When H2 adsorbed on β-Si3N4(0001) with 6.0 OH and 6.0 NH per nm², carrying the product of O-H* + Mo(C6H6)2 → O-Mo(C6H6)(C6H6·H)* (surface cell area 1.50 nm²) is calculated with transition-state theory on r²SCAN+rVV10 (remark: not checked against measurements; the slab has a lower form), the log10 of the prefactor of molecular desorption in s⁻¹ (250 °C) is 12.8, the log10 of the rate constant of molecular desorption in s⁻¹ (250 °C) is 12.9, the log10 of the rate constant of molecular desorption in s⁻¹ (350 °C) is 12.9 and the log10 of the rate constant of molecular desorption in s⁻¹ (450 °C) is 12.9.
When Mo(CO)6 adsorbed on a full inhibitor layer of HCOOH (bound by HCOOH → CHO2* + ½ H2; 7.2 per nm²), less one molecule per cell, on clean Mo(110) (surface cell area 1.54 nm²) is calculated with transition-state theory on r²SCAN+rVV10 (remark: not checked against measurements; with estimated vibrations), the log10 of the prefactor of molecular desorption in s⁻¹ (250 °C) is 20.5, the log10 of the rate constant of molecular desorption in s⁻¹ (150 °C) is 8.3, the log10 of the rate constant of molecular desorption in s⁻¹ (250 °C) is 10.7 and the log10 of the rate constant of molecular desorption in s⁻¹ (350 °C) is 12.3.